Calculated properties

| Crystal | Symmetry | Case | Theory | Remark | Result |
|---|---|---|---|---|---|
| wurtzite AlN | P63mc | N on Al's site, net spin 1 μB at charge -1 and 2 μB at charge -2 | HSE | one vibration describes it poorly; such values missed their lab check | Huang Rhys factor (charge -1, from the geometry of charge -2) 20; effective phonon energy (charge -1, along the -1/-2 configuration coordinate) 72 meV; effective phonon energy (charge -2, along the -1/-2 configuration coordinate) 34 meV; emission width at 0 K (hole capture at charge -2) 0.41 eV |
| CaBr⁻ + Br dissociation channel of isolated CaBr2⁻ | - | - | ωB97M-V//ωB97X-D3(BJ) | not checked against measurements | dissociation energy at 0 K 4.09 eV |
| CH3N(CH2)CH3 adsorbed on Ru(0001) | - | - | rev-vdW-DF2 | this method missed its lab check | formation energy (against CH4(g), NH3(g) and H2(g)) 1.54 eV |
| initially bare Ni(111), after adsorbing 19.2 H per nm² | - | 0.62 nm² cell | r²SCAN+rVV10 | - | number of broken back bonds in the cell 0.0 |
| indium nitride | P63mc, hexagonal | shear displacement of 1/3[-12-10] across the (10-10) slip plane, interplanar spacing 2.05 Å at the slip plane, free-electron concentration 2×10²⁰ cm⁻³ | r²SCAN | not checked against measurements | unstable stacking fault energy (relaxed only along the normal) 1495 mJ/m²; fraction of the slip at the energy's maximum (relaxed only along the normal) 0.5; greatest restoring stress (relaxed only along the normal) 13.83 GPa |
| CH3N(C)CH2CNCH2* → CH3N(C)CH2CNCH* + H* on Co(0001) | - | - | harmonic transition-state theory on optB88-vdW//rev-vdW-DF2 | the same calculation in rev-vdW-DF2 missed its lab check on barriers | log10 of the forward rate constant in s⁻¹ (200 °C) 7.8; log10 of the forward rate constant in s⁻¹ (300 °C) 8.8; log10 of the forward rate constant in s⁻¹ (400 °C) 9.5; log10 of the backward rate constant in s⁻¹ (300 °C, per site at unit coverages) 8.1 |
| cleavage of the bond between Al and CH3CH(CH2)CH3 in CpAl(CH3CH(CH2)CH3)2* yielding CpAl(CH3CH(CH2)CH3)* + CH3CH(CH2)CH3* on the Al/Ni-terminated NiAl(110) slab | - | - | rev-vdW-DF2 | the saddle has no imaginary mode on a rigid slab | Al-C distance in the transition state (breaking bond) 2.16 Å; net Bader charge on the adsorbate in the transition state -0.16 e; zero-point correction to the forward barrier 0.01 eV |
| IGZO | P2/m, monoclinic | Au_{Ga}, ordered cations, ground-state configuration in each charge state | HSE | not checked against measurements | transition level above valence band (+1/0) 0.71 eV; pressure coefficient of the transition level's height above the valence band (+1/0) -7 meV/GPa; pressure coefficient of the transition level's depth below the conduction band (+1/0) 30 meV/GPa |